Simulation summary

formula	space group	case	functional	result
intermetallic TaPd$_{12}$In$_3$	P4/mmm, No. 123	-	DFT (r2SCAN)	cell volume per atom 16 Å3/atom
intermetallic BaIrAl$_4$	Pmma, No. 51	recoil-free γ-ray resonance absorption by iridium-193	DFT (r2SCAN)	Ir IS vs. Ir metal 0.78 mm/s